Computed values

Crystal; Functional; Remark; Allen–Feldman thermal conductivity κ_AF at T = 600 K [W/mK]
amorphous Hf75Si9Zr9Ta7 oxide; r2SCAN+rVV10; "a learned potential made the glass; this method failed its lab check; its conductivities tend to be low"; 0.958
amorphous 59.6SiO2–34MgO–6.4Al2O3 (mol%); r2SCAN+rVV10; "a learned potential made the glass; this method failed its lab check; its conductivities tend to be low"; 1.24